Within LDA (VWN), WNbSbP (space group Imm2, no. 44) is found to have a density of states within about 0.2 eV of the Fermi energy of 0.445 states/eV per atom and an average electron speed at the Fermi level of 4.497 10⁵ m/s.
AuAl (space group P213) (on the lattice of PtAl) was studied in HISS, where its density of states within about 0.2 eV of the Fermi energy equals 0.153 states/eV per atom.
Within LDA, Ni3C (space group R-3c, no. 167) is found to have a density of states within about 0.2 eV of the Fermi energy of 0.648 states/eV per atom.
Within HSE06, ordered Hf1.5Zr0.5Sn (space group P-4m2, no. 115) is found to have a density of states within about 0.2 eV of the Fermi energy of 0.561 states/eV per atom.
Within r2SCAN+rVV10, AlZnAgSc (space group F-43m, no. 216) (+3% (001) biaxial strain, out-of-plane dimension fixed) (remark: doubtful: the average over energy may be far from the value at the Fermi level itself, and can even change the other way) is found to have a density of states within about 0.2 eV of the Fermi energy of 0.301 states/eV per atom.
Within r2SCAN+SOC, ordered SrMg0.5Zn0.5 (space group P4mm, no. 99) is found to have a density of states within about 0.2 eV of the Fermi energy of 0.763 states/eV per atom and an average electron speed at the Fermi level of 4.144 10⁵ m/s.
Within PBEsol, Re3Si4 (space group I4/mmm, no. 139) (at 16 GPa) is found to have a density of states within about 0.2 eV of the Fermi energy of 0.366 states/eV per atom.
Sc2NiAg (space group Fm-3m) was studied in PBEsol, where its density of states within about 0.2 eV of the Fermi energy equals 0.763 states/eV per atom, its average electron speed at the Fermi level equals 4.750 10⁵ m/s, its G_Hill equals 33.96 GPa, its Hill-averaged Young's modulus equals 92.00 GPa, its elastic stiffness c11 equals 142.4 GPa and its elastic stiffness c12 equals 86.88 GPa.